Compound  Space group  Theory  Result
Ba3Si2N4  No. 74  DFT-r2SCAN  unscreened plasma energy of free electrons 1.99 eV; least unscreened plasma energy over polarisations 0.69 eV; lowest plasmon 1.68 eV; width of clear window above plasmon 0.00 eV; sunlight absorbed by an opaque piece 72 %; daylight through a 10 nm film 82 %
NbCuIn  No. 107  DFT-r2SCAN  unscreened plasma energy of free electrons 4.58 eV; least unscreened plasma energy over polarisations 2.87 eV; lowest plasmon 14.55 eV; sunlight absorbed by an opaque piece 45 %; daylight through a 10 nm film 24 %; width of hyperbolic range 0.00 eV